Ir [Fm-3m], free-standing wire, 0.63 nm across and running along [110],, 6 atoms/cell, 300 K, I ∥ wire axis by PBEsol + non-self-consistent spin-orbit coupling on rescaled r2SCAN geometries (remark: not checked against measurements; the relaxation wasn't fully converged; functionals differ widely on its moments) → ballistic conductance 6.76 G₀, ballistic conductance per cross-sectional area 1.68 ×10¹⁵ S/m², ratio to the bulk's ballistic conductance per area 0.865, ratio to the bulk's conductivity (at the same constant relaxation time) 0.428
Rh [Fm-3m], free-standing 1.06 nm diameter [111] nanowire, 42 atoms per repeat, 300 K, current along the wire by RPBE on rescaled r2SCAN geometries (remark: not checked against measurements; functionals differ widely on its moments; the k-mesh may miscount a channel) → ballistic conductance (Fermi level shifted by -0.2 eV) 7.43 G₀, ballistic conductance (Fermi level shifted by -0.1 eV) 6.49 G₀, ballistic conductance (Fermi level shifted by +0.1 eV) 5.03 G₀, ballistic conductance (Fermi level shifted by +0.2 eV) 5.17 G₀
TaN (tantalum nitride) [P-6m2], free-standing wire, 0.44 nm across and running along [0001],, 4 atoms/cell, cell formula Ta2N2, 300 K, I ∥ wire axis by PBEsol on rescaled r2SCAN geometries (remark: not checked against measurements) → ballistic conductance 2.01 G₀, ballistic conductance per cross-sectional area 1.05 ×10¹⁵ S/m², ratio to the bulk's ballistic conductance per area 32.9, ratio to the bulk's conductivity (at the same constant relaxation time) 36.8, share of the ballistic conductance in the majority spin channel 75 %
WC (tungsten carbide) [P-6m2], free-standing wire, 0.65 nm across and running along [10-10],, 16 atoms/cell, cell formula W8C8, 300 K, I ∥ wire axis by r2SCAN meta-GGA (remark: not checked against measurements; magnetic here, unlike the bulk, perhaps spuriously; functionals differ widely on its moments; gapped, so only thermal carriers conduct and the value is very unsure) → ballistic conductance 0.0023 G₀, ballistic conductance per cross-sectional area 0.0005 ×10¹⁵ S/m², ratio to the bulk's ballistic conductance per area 0.0020, ratio to the bulk's conductivity (at the same constant relaxation time) 0.0005
MoP (molybdenum phosphide) [P-6m2], free-standing wire, 0.48 nm across and running along [2-1-10],, 4 atoms/cell, cell formula Mo2P2, 300 K, I ∥ wire axis by r2SCAN meta-GGA (remark: not checked against measurements; another spin state competes) → ballistic conductance (Fermi level shifted by -0.2 eV) 2.08 G₀, ballistic conductance (Fermi level shifted by -0.1 eV) 2.36 G₀, ballistic conductance (Fermi level shifted by +0.1 eV) 2.00 G₀, ballistic conductance (Fermi level shifted by +0.2 eV) 2.00 G₀
Pt [Fm-3m], free-standing wire, 0.74 nm across and running along [110],, 8 atoms/cell, 300 K, I ∥ wire axis by r2SCAN on rescaled PBEsol geometries (remark: not checked against measurements; functionals differ widely on its moments; another spin state competes) → ballistic conductance 7.72 G₀, ballistic conductance per cross-sectional area 1.36 ×10¹⁵ S/m², ratio to the bulk's ballistic conductance per area 0.669, ratio to the bulk's conductivity (at the same constant relaxation time) 0.553, share of the ballistic conductance in the majority spin channel 37 %
TiSi2 (titanium silicide) [Fddd], free-standing wire, 0.44 nm across and running along [010],, a < b < c setting, 9 atoms per wire unit cell, composition Ti3Si6, T = 300 K, transport along the wire axis by PBEsol on rescaled r2SCAN geometries (remark: not checked against measurements; partly reconstructed from the ideal cut) → ballistic conductance (Fermi level shifted by -0.2 eV) 0.720 G₀, ballistic conductance (Fermi level shifted by -0.1 eV) 0.0945 G₀, ballistic conductance (Fermi level shifted by +0.1 eV) 0.164 G₀, ballistic conductance (Fermi level shifted by +0.2 eV) 0.949 G₀
TiAl [P4/mmm], free-standing 0.45 nm diameter [001] nanowire, indices of the four-atom cell, 4 atoms per repeat, as Al2Ti2, 300 K, current along the wire by PBEsol on rescaled r2SCAN geometries (remark: not checked against measurements; very sensitive to the Fermi level) → ballistic conductance 1.56 G₀, ballistic conductance per cross-sectional area 0.774 ×10¹⁵ S/m², ratio to the bulk's ballistic conductance per area 1.04, ratio to the bulk's conductivity (at the same constant relaxation time) 1.00, share of the ballistic conductance in the majority spin channel 66 %
RhSi (rhodium silicide) [P213], free-standing wire, 1.06 nm across and running along [100],, 32 atoms/cell, cell formula Rh16Si16, 300 K, I ∥ wire axis by RPBE on rescaled r2SCAN geometries (remark: not checked against measurements) → ballistic conductance 2.91 G₀, ballistic conductance per cross-sectional area 0.251 ×10¹⁵ S/m², ratio to the bulk's ballistic conductance per area 2.46, ratio to the bulk's conductivity (at the same constant relaxation time) 1.89
W [Im-3m], free-standing wire, 1.27 nm across and running along [100],, 25 atoms/cell, 300 K, I ∥ wire axis by r2SCAN meta-GGA (remark: not checked against measurements) → ballistic conductance (Fermi level shifted by -0.2 eV) 19.3 G₀, ballistic conductance (Fermi level shifted by -0.1 eV) 21.1 G₀, ballistic conductance (Fermi level shifted by +0.1 eV) 14.2 G₀, ballistic conductance (Fermi level shifted by +0.2 eV) 15.0 G₀
Al3Sc [Pm-3m], free-standing 1.16 nm diameter [110] nanowire, 36 atoms per repeat, as Al27Sc9, 300 K, current along the wire by PBEsol on rescaled r2SCAN geometries (remark: not checked against measurements) → ballistic conductance 5.57 G₀, ballistic conductance per cross-sectional area 0.409 ×10¹⁵ S/m², ratio to the bulk's ballistic conductance per area 0.709, ratio to the bulk's conductivity (at the same constant relaxation time) 0.186
TiSi (titanium silicide) [Pnma], free-standing wire, 0.55 nm across and running along [001],, 8 atoms/cell, cell formula Ti4Si4, 300 K, I ∥ wire axis by RPBE on rescaled r2SCAN geometries (remark: not checked against measurements; very sensitive to the Fermi level) → ballistic conductance (Fermi level shifted by -0.2 eV) 0.503 G₀, ballistic conductance (Fermi level shifted by -0.1 eV) 0.624 G₀, ballistic conductance (Fermi level shifted by +0.1 eV) 1.48 G₀, ballistic conductance (Fermi level shifted by +0.2 eV) 1.74 G₀
Au [Fm-3m], free-standing wire, 0.73 nm across and running along [110],, 7 atoms/cell, 300 K, I ∥ wire axis by PBEsol on rescaled r2SCAN geometries (remark: not checked against measurements) → ballistic conductance 5.19 G₀, ballistic conductance per cross-sectional area 0.975 ×10¹⁵ S/m², ratio to the bulk's ballistic conductance per area 1.06, ratio to the bulk's conductivity (at the same constant relaxation time) 1.11
Ir-Al compound IrAl [Pm-3m], free-standing wire, 0.59 nm across and running along [100],, 6 atoms/cell, cell formula Al3Ir3, 300 K, I ∥ wire axis by PBEsol + non-self-consistent spin-orbit coupling on rescaled r2SCAN geometries (remark: not checked against measurements; functionals differ widely on its moments; its moments gain little, and may vanish with more k-points) → ballistic conductance (Fermi level shifted by -0.2 eV) 4.00 G₀, ballistic conductance (Fermi level shifted by -0.1 eV) 4.51 G₀, ballistic conductance (Fermi level shifted by +0.1 eV) 3.98 G₀, ballistic conductance (Fermi level shifted by +0.2 eV) 3.50 G₀
TaAs [I41md], free-standing 0.95 nm diameter [110] nanowire, 20 atoms per repeat, as Ta10As10, 300 K, current along the wire by r2SCAN meta-GGA (remark: not checked against measurements; partly reconstructed from the ideal cut) → ballistic conductance (Fermi level shifted by -0.2 eV) 2.00 G₀, ballistic conductance (Fermi level shifted by -0.1 eV) 2.09 G₀, ballistic conductance (Fermi level shifted by +0.1 eV) 1.95 G₀, ballistic conductance (Fermi level shifted by +0.2 eV) 1.59 G₀
TiN (titanium nitride) [Fm-3m], free-standing wire, 0.96 nm across and running along [100],, 32 atoms/cell, cell formula Ti16N16, 300 K, I ∥ wire axis by PBEsol on rescaled r2SCAN geometries (remark: not checked against measurements; its moments gain little, and may vanish with more k-points) → ballistic conductance 10.6 G₀, ballistic conductance per cross-sectional area 1.16 ×10¹⁵ S/m², ratio to the bulk's ballistic conductance per area 1.02, ratio to the bulk's conductivity (at the same constant relaxation time) 0.676, share of the ballistic conductance in the majority spin channel 49 %
CoSi2 (cobalt silicide) [Fm-3m], free-standing wire, 0.42 nm across and running along [100],, 6 atoms/cell, cell formula Co2Si4, 300 K, I ∥ wire axis by r2SCAN meta-GGA (remark: not checked against measurements; magnetic here, unlike the bulk, perhaps spuriously) → ballistic conductance 1.49 G₀, ballistic conductance per cross-sectional area 0.817 ×10¹⁵ S/m², ratio to the bulk's ballistic conductance per area 1.03, ratio to the bulk's conductivity (at the same constant relaxation time) 1.15, share of the ballistic conductance in the majority spin channel 100 %
Ag [Fm-3m], free-standing wire, 1.51 nm across and running along [110],, 30 atoms/cell, 300 K, I ∥ wire axis by RPBE on rescaled r2SCAN geometries (remark: not checked against measurements) → ballistic conductance 22.3 G₀, ballistic conductance per cross-sectional area 0.920 ×10¹⁵ S/m², ratio to the bulk's ballistic conductance per area 1.06, ratio to the bulk's conductivity (at the same constant relaxation time) 0.945
WSi2 [I4/mmm], free-standing 0.77 nm diameter [001] nanowire, 27 atoms per repeat, as W9Si18, 300 K, current along the wire by PBEsol on rescaled r2SCAN geometries (remark: not checked against measurements; the k-mesh may miscount a channel; run without spin, though it may be magnetic) → ballistic conductance (Fermi level shifted by -0.2 eV) 6.94 G₀, ballistic conductance (Fermi level shifted by -0.1 eV) 8.10 G₀, ballistic conductance (Fermi level shifted by +0.1 eV) 5.28 G₀, ballistic conductance (Fermi level shifted by +0.2 eV) 4.44 G₀
Nb [Im-3m], free-standing 1.32 nm diameter [100] nanowire, 25 atoms per repeat, 300 K, current along the wire by PBEsol on rescaled r2SCAN geometries (remark: not checked against measurements; functionals differ widely on its moments; the k-mesh may miscount a channel) → ballistic conductance (Fermi level shifted by -0.2 eV) 23.9 G₀, ballistic conductance (Fermi level shifted by -0.1 eV) 28.5 G₀, ballistic conductance (Fermi level shifted by +0.1 eV) 26.5 G₀, ballistic conductance (Fermi level shifted by +0.2 eV) 24.4 G₀
CoAl [Pm-3m], free-standing 0.46 nm diameter [110] nanowire, 6 atoms per repeat, as Al3Co3, 300 K, current along the wire by r2SCAN on rescaled PBEsol geometries (remark: not checked against measurements; partly reconstructed from the ideal cut) → ballistic conductance (Fermi level shifted by -0.2 eV) 1.99 G₀, ballistic conductance (Fermi level shifted by -0.1 eV) 1.71 G₀, ballistic conductance (Fermi level shifted by +0.1 eV) 0.885 G₀, ballistic conductance (Fermi level shifted by +0.2 eV) 1.71 G₀
Ni-Al compound NiAl [Pm-3m], free-standing wire, 0.65 nm across and running along [111],, 14 atoms/cell, cell formula Al7Ni7, 300 K, I ∥ wire axis by PBEsol on rescaled r2SCAN geometries (remark: not checked against measurements) → ballistic conductance (Fermi level shifted by -0.2 eV) 4.99 G₀, ballistic conductance (Fermi level shifted by -0.1 eV) 4.99 G₀, ballistic conductance (Fermi level shifted by +0.1 eV) 6.04 G₀, ballistic conductance (Fermi level shifted by +0.2 eV) 7.34 G₀
ZrN (zirconium nitride) [Fm-3m], free-standing wire, 0.78 nm across and running along [100],, 18 atoms/cell, cell formula Zr9N9, 300 K, I ∥ wire axis by PBEsol + non-self-consistent spin-orbit coupling on rescaled r2SCAN geometries (remark: not checked against measurements) → ballistic conductance (Fermi level shifted by -0.2 eV) 5.23 G₀, ballistic conductance (Fermi level shifted by -0.1 eV) 6.59 G₀, ballistic conductance (Fermi level shifted by +0.1 eV) 6.06 G₀, ballistic conductance (Fermi level shifted by +0.2 eV) 8.06 G₀
IrSi [Pnma], free-standing 0.62 nm diameter [100] nanowire, 12 atoms per repeat, as Ir6Si6, 300 K, current along the wire by r2SCAN meta-GGA (remark: not checked against measurements; magnetic here, unlike the bulk, perhaps spuriously; functionals differ widely on its moments) → ballistic conductance (Fermi level shifted by -0.2 eV) 2.31 G₀, ballistic conductance (Fermi level shifted by -0.1 eV) 2.14 G₀, ballistic conductance (Fermi level shifted by +0.1 eV) 2.09 G₀, ballistic conductance (Fermi level shifted by +0.2 eV) 2.03 G₀